Computed values

triclinic Ba₉Ta₂(N₃)N₉ in No. 2 by r²SCAN → n(Ba 5p) per atom summed over filled states 5.9, Ba 5p-band center vs. VBM (occupied states) -12.47 eV, n(Ta 5d) per atom summed over filled states 3.2, Ta 5d-band center vs. VBM (occupied states) -2.41 eV, n(N 2p) per atom summed over filled states 4.2, N 2p-band center vs. VBM (occupied states) -1.90 eV